HISS run on intermetallic Rh2Pd3, (0001)-oriented film, film thickness ~11 Å, {111}-oriented with respect to the parent cubic axes, Cu in place of the outermost Rh (remark: doubtful) finished: WF = 4.48 eV
HISS run on intermetallic Ba2Sr7, (10-11)-oriented film, film thickness ~10 Å, {811}-oriented with respect to the parent cubic axes, Ca in place of the outermost Sr finished: WF = 2.56 eV
r2SCAN+SOC run on hexagonal intermetallic ZrAuIn (11-20) [P63/mmc, no. 194], 7.2 Å thick finished: WF = 4.29 eV
BLYP run on 9R Li (0001) [R-3m, no. 166], 22.3 Å thick finished: WF = 2.80 eV [measured: Li (phase not stated): work function = 2.9 eV (polycrystal, not well substantiated, field emission)]
DFT (PBEsol) run on orthorhombic manganese nickel germanide (MnNiGe) [Pnma, no. 62], (001) slab, 3.5 Å thick finished: WF = 4.30 eV
HSE12s run on VMo [Fd-3m], (110) surface, 17.2 Å film finished: WF = 4.75 eV
rev-vdW-DF2 run on hexagonal calcium gold arsenide (CaAuAs) [P-6m2, no. 187], (11-20) slab, 15.2 Å thick finished: WF = 4.06 eV
r2SCAN meta-GGA run on tetragonal intermetallic TiAgCuAl (110) [P4mm, no. 99], 8.0 Å thick finished: WF = 4.08 eV
HISS run on orthorhombic Ti3SiC (001) [Pnma, no. 62], 11.8 Å thick finished: WF = 4.09 eV
r2SCAN meta-GGA run on hexagonal intermetallic Mg2RuIn (0001) [P63/mmc, no. 194], 8.3 Å thick (remark: doubtful) finished: WF = 3.37 eV
DFT (PBEsol) run on Pt2CuIn [I4/mmm], (100) surface, 6.0 Å film finished: WF = 4.83 eV
HISS run on monoclinic intermetallic Mn2Zn5 (100) [C2/c, no. 15], 11.7 Å thick (remark: not the ground state) finished: WF = 4.21 eV
HSE06 hybrid DFT run on intermetallic LaRuSn, (001)-oriented film, ~10 Å thick, indexed on the ordered crystal's axes, outermost La replaced by Lu finished: WF = 3.28 eV
r2SCAN+SOC run on Mg4Au3Ga [P4/mmm], (110) surface, 4.6 Å film finished: WF = 4.02 eV
SOGGA run on hafnium niobium tin sulfide (HfNbSn2S8), v_S^{×} defect (site 5 of 8) in a sheet, 36-atom simulation cell finished: WF = 5.39 eV
HSE06 hybrid DFT run on hexagonal intermetallic CrRu3 (11-20) [P-6m2, no. 187], 5.3 Å thick finished: WF = 4.52 eV